DFT results

[rVV10] Br1 H4 P1 (space group P4/nmm), 2D form, number of layers: 1: theoretical smallest direct gap = 4.247 eV
[PBEsol+D3(BJ)] Bi3 In1 Se6 (space group Cmc2_1), (110) surface plane, film thickness 8.9 Å: theoretical smallest direct gap = 1.506 eV